Calculated properties

C12H4Cl4S4 (space group P21/c), under an applied pressure of 3 GPa by r2SCAN+D3(BJ) → computed smallest direct gap 2.403 eV
Pb8S3Se4Te (space group P4/mmm) by HSE06 hybrid DFT → computed smallest direct gap 0.497 eV
InGaAl5P7 (space group R3m) by revPBE0 → computed smallest direct gap 3.098 eV
carbon diselenide (space group P42/mnm), under an applied pressure of 4 GPa by optB86b-vdW → computed smallest direct gap 1.557 eV